Calculations on nickel boride (Ni2B) (P63/mmc) with PET-OMat-S (machine-learned potential) yield an elastic modulus C44 of 72.33 GPa, an isotropic Poisson ratio (VRH) of 0.378, a polycrystalline P-wave velocity of 5.900 km/s, a transverse sound velocity v_t of the polycrystalline aggregate of 2.617 km/s and a Θ_D (elastic) of 417.9 K.

Calculations on GaAl3As4 (Amm2) with r²SCAN0 yield a calculated bandgap of 2.9 eV. In the lab, Ga0.25Al0.75As (alloy, F-43m) shows a band gap of 2.0 eV (300 K, indirect, Schottky barrier photoresponse).

With DFT-HSE06, we obtain for ReRu2 intermetallic (P63/mmc) a density of states within about 0.2 eV of the Fermi energy of 0.560 states/eV per atom.

Calculations on Al3InAsSb3 (Cm) (+2% isotropic strain within the (001) plane) with DFT-HSE06 (remark: without LO-TO splitting) yield a highest phonon wavenumber at q = 0 (without LO–TO splitting) of 333 cm^-1.

Calculations on orthorhombic CuGeO3 (Pmma) with rVV10 (remark: not the ground state) yield a min. optical phonon freq. at Γ (imag. as negative) of 57.88 cm^-1.

With DFT-PBEsol, we obtain for HgPbTeSe (Pmm2) a calculated bandgap of 0.0 eV.

Calculations on scandium aluminum nitride (ScAl3N4) (Amm2) with DFT-HSE06 yield a mean Sc–neighbor distance (4 nearest neighbors) of 2.048 Å.

Calculations on Pb5S2Se3 (I4/mmm) (+3% biaxial strain in the (001) plane) with DFT-HSE06 yield a relative change in the (001) interplanar spacing of -0.683 %.